Calculations on LiSb3O4Cl2 (Amm2) (+1% (100) biaxial strain) with PBE0 yield a computed band-gap energy of 3.63 eV.
With HSEsol, we obtain for AlB3P2As2 (P3m1) (-1% (0001) biaxial strain) a computed band-gap energy of 0.00 eV.
Calculations on HfCuSn (P63mc) (-2% uniaxial strain along [1-100]) with DFT-HSE06 yield a computed band-gap energy of 0.00 eV.
Calculations on PbSnSSe (P2/m) (-0.8% biaxial strain in the (010) plane) with DFT-r2SCAN yield a computed band-gap energy of 0.00 eV.
Calculations on WNi (P4/mmm) (using the WIr cell parameters) with LAK yield a computed band-gap energy of 0.00 eV.
Calculations on MgCdHg2S4 (Pm) with HSEsol yield a computed band-gap energy of 1.66 eV.
Calculations on CdFe2SiP (I4mm) with DFT-r2SCAN yield a computed band-gap energy of 0.00 eV.
With DFT (LDA), we obtain for Rb2LaBiTe4 (P2/m) a computed band-gap energy of 1.30 eV.
With PBEsol+SOC, we obtain for Nb2V4N3 (C2) a computed band-gap energy of 0.00 eV.
With DFT-HSE06, we obtain for Ba2TiGeO6 (Fm-3m) (on the lattice of Sr2TiGeO6) a computed band-gap energy of 4.65 eV.
With DFT-HSE06, we obtain for Zn2TiPbO6 (R3) a computed band-gap energy of 3.40 eV.
With DFT-HSE06, we obtain for CaAu2GaAl (I-4m2) a computed band-gap energy of 0.00 eV.
Calculations on Al2In2PAsSb2 (Cm) (ε = -1.5% along [100], all other strain components zero) with PBEsol+D3(BJ) yield a computed band-gap energy of 0.00 eV.
Calculations on La2AgIn3 (P3m1) with HISS yield a computed band-gap energy of 0.00 eV.
Calculations on HfPdGa (P-6m2) with r2SCAN+SOC yield a computed band-gap energy of 0.00 eV.
With DFT-HSE06, we obtain for BaSr3Te4 (Cmmm) a computed band-gap energy of 2.42 eV.
Calculations on HfZr2O (Cmmm) with AM05 yield a computed band-gap energy of 0.00 eV.
With mTASK, we obtain for In4AlN5 (Imm2) (uniaxially strained by +2.4% along [010]) a computed band-gap energy of 0.79 eV.
Calculations on SrLa2O2F4 (I4/mmm) with DFT-HSE06 yield a computed band-gap energy of 4.46 eV.
With WC, we obtain for ZnZr3 (P-6m2) a computed band-gap energy of 0.00 eV.
Calculations on YZnAs (P-6m2) with DFT-HSE06 yield a computed band-gap energy of 0.00 eV.
Calculations on ScInS2 (P63/mmc) (-4.5% biaxial strain in (0001), no Poisson relaxation) with r2SCANh yield a computed band-gap energy of 0.98 eV.
Experiment gives unstrained BaMoO4 (scheelite, I41/a) an optical gap of 4.47 eV (powder, ball-milled 30 min at 850 rpm, crystallite size 27 nm, UV-Vis absorption). Calculations on BaMoO4 (I41/a) (on the lattice of PbMoO4) with mTASK yield a computed band-gap energy of 5.19 eV.
Calculations on SnGeSSe (R3m) (+3% (0001) biaxial strain) with DFT-HSE06 yield a computed band-gap energy of 0.58 eV.